Simulation summary

ScAg2Al (Fm-3m) | LDA (VWN) | DOS near E_F (about ±0.4 eV) 0.388 states/eV per atom
Ru2NiPtGeSi3 (Pm), 1:1 superlattice | MACE-MPA-0 (machine-learned potential) | formation energy per atom -0.53 eV per atom
FeCoPdNi (R3m) | PBE | formation energy per atom 0.07 eV per atom
yttrium niobate (YNbO4) (P21) | MACE-MPA-0 (machine-learned potential) | formation energy per atom -3.17 eV per atom